First-principles data

gas-phase addition Nb((CH3)3CN)(N(CH3)2)3 + SiH4 → NbH(SiH3NC(CH3)3)(N(CH3)2)3
functional: ωB97X-D3(BJ)
Hirshfeld partial charge on the Nb atom of the first reactant: 0.78 e
Si–H bond length (reacting bond, second reactant): 1.48 Å
second-reactant Mayer bond order for the Si–H bond that undergoes reaction: 0.96
q(Si) (Hirshfeld, second reactant): 0.29 e